We ran PBE0-D3(BJ) on gaseous Nb(CH3O)5 and found that its μ is 0.95 D, its HOMO energy level is -7.63 eV, its calculated HOMO-LUMO gap (E_LUMO − E_HOMO) is 6.63 eV, its zero-point vibration energy is 549.4 kJ mol⁻¹ and its absolute entropy at 298 K and standard pressure is 573 J/(mol K).

When a Zrᵢ center in monoclinic ZrO₂ in P2₁/c (lowest-energy configuration for each charge state) is calculated with DFT-HSE06 (remark: the supercell may bias an open shell's anisotropy; not checked against measurements), the change in charged-state formation energy at E_F = VBM, q = +3, hydrostatic ΔV/V = -1.5% is 340 meV, the change in charged-state formation energy at E_F = VBM, q = +3, hydrostatic ΔV/V = +1.5% is -399 meV, the formation energy at -2% (001) biaxial strain relative to the unstrained crystal, charge state +3, Fermi level at the valence band maximum is 257 meV, the formation energy at +2% (001) biaxial strain relative to the unstrained crystal, charge state +3, Fermi level at the valence band maximum is -460 meV, the change in defect formation energy at -1% strain under uniaxial stress along [100], charge state +3, Fermi level at the VBM is 27 meV and the change in defect formation energy at +1% strain under uniaxial stress along [100], charge state +3, Fermi level at the VBM is -40 meV.

When the Mg + Ni system (two neutral atoms in free space) (for the lowest-energy unrestricted determinant found) is calculated with scalar-relativistic r2SCAN, the N↑ − N↓ at 0.15 Å separation is 2, the N↑ − N↓ at 0.2 Å separation is 2, the N↑ − N↓ at 0.25 Å separation is 2, the N↑ − N↓ at 0.3 Å separation is 0.00, the N↑ − N↓ at 0.35 Å separation is 0.00 and the N↑ − N↓ at 0.4 Å separation is 0.00.

When N on O's site in ceria (CeO2) in Fm-3m is calculated with DFT-r2SCAN (remark: this charge state isn't settled), the N site-projected magnetic moment inside the PAW augmentation sphere, defect charge +4 is 0.37 Bohr magnetons and the N site-projected magnetic moment inside the PAW augmentation sphere, defect charge +2 is 0.46 Bohr magnetons.

When the reaction N-H* + SiPh(OMe)3 → N-SiPh(OMe)2* + MeOH (first ligand exchange) on β-Si3N4(0001) with 6.0 NH2 and 6.0 NH per nm² (1.50 nm² cell) is calculated with ωB97M-V//r2SCAN+rVV10 (remark: r2SCAN+rVV10 missed its lab check on barriers; a higher saddle may lie on the way), the E_a from the adsorbed state is 1.18 eV, the transition state energy with respect to the isolated reactants is 0.38 eV, the reverse reaction barrier relative to the adsorbed product state is 1.06 eV and the energetic span δE, max(E_j − E_i) with state j after state i, desorption included is 1.18 eV.

We ran harmonic transition-state theory on r2SCAN+rVV10//rev-vdW-DF2 on the reaction Ru(acac)2* → Ru(acac)* + acac* on Ru/Si-terminated CsCl-type RuSi(110) (acac: acetylacetonate) (remark: the same calculation in rev-vdW-DF2 missed its lab check on barriers; the surface itself rearranges; DFT didn't follow the whole path) and found that its log10(k_f/s⁻¹) at 200 °C is 2.9, its log10(k_f/s⁻¹) at 300 °C is 4.6, its log10(k_f/s⁻¹) at 400 °C is 5.8 and its log10 of the reverse reaction rate per site in s⁻¹ at unit coverages and 300 °C is 8.3.

When interstitial H near the interface of Hf₀.₅Zr₀.₅O₂/SiO₂ on Si(001) (2.8 Å into the amorphous SiO2 from interface 3, the second interface of SiO2 with Hf0.5Zr0.5O2, bonded to 1 O at charge +1, bonded to 1 Si at charge -1) is calculated with DFT-HSE06 (remark: one site in one model), the total spin magnetic moment (q = -1) is 0.00 Bohr magnetons, the nearest-neighbour distance of the H atom (H–Si), q = -1 is 1.452 Å and the IAO-based partial atomic charge on H at total charge -1 is -0.14 e.

When the reaction TaCp(CO)* → Ta(Cp)* + CO* on Al-terminated Al3Ta(110) is calculated with rev-vdW-DF2 (remark: a much lower path may exist; an earlier saddle may be higher), the r(Ta···O) of the scissile bond in the transition structure is 2.76 Å, the abs(ν_imag) at the TS, rigid slab is 102 cm-1, the transition-state net Bader charge of the adsorbate is -1.66 e and the ZPE correction to the forward barrier is -0.03 eV.

We ran a collision-limit estimate on PBE0-D3(BJ) with Lindemann falloff on the gas-phase reaction CH3CH(OH)CH2NCH2 → CH3CH(CH2)OH + CH2N (remark: not checked against measurements) and found that its log10 of the upper-bound first-order rate constant (s⁻¹) at 300 °C under 100 Pa of N₂ is -8.1.

When an unsupported 5-cation-layer HfO₂ (011) slab cleaved from the centrosymmetric orthorhombic Pbcn phase (bare slab, Miller indices for a 4.9 × 5.7 × 5.2 Å cell) is calculated with one-shot HSE06 on r2SCAN+rVV10 orbitals and geometries (remark: not checked against measurements; it may have no barrier to the lower form; only metastable), the specific surface energy (mean of both faces) is 1.77 J/m2 and the ΔE vs. bulk monoclinic (P21/c) is 900.0 meV per cation.

When a W_{Nb} center in cubic NbC in Fm3̄m (chemical potentials bounded by the elemental phases or spontaneous vacancy formation, competing compounds not considered) is calculated with DFT-r2SCAN (remark: not checked against measurements), the W impurity formation energy in the Nb-rich limit, referenced to bulk W is 0.43 eV and the W impurity formation energy in the C-rich limit, referenced to bulk W is 0.37 eV.

When base-centered orthorhombic (BCO) TiNi (setting with a shortest and b longest) is calculated with r2SCAN + Boltzmann transport with electron-phonon scattering (remark: this method missed its lab check on Hall coefficients for a constant mean free path), the normal Hall coefficient at 295 K (low field along a, negative for n-type conduction) is -7.79 ×10⁻¹⁰ m³/C, the ordinary R_H (B ∥ b, B → 0, 295 K) is 2.39 ×10⁻¹⁰ m³/C, the 295 K low-field ordinary Hall coefficient (B along c, electrons negative, holes positive) is -4.42 ×10⁻¹⁰ m³/C, the direction-averaged ordinary low-field Hall coefficient R_H at 295 K (negative for electrons) is -3.27 ×10⁻¹⁰ m³/C and the Hall mobility μ_H limited by electron-phonon scattering (T = 295 K, from orientationally averaged quantities) is 13 cm2/V·s.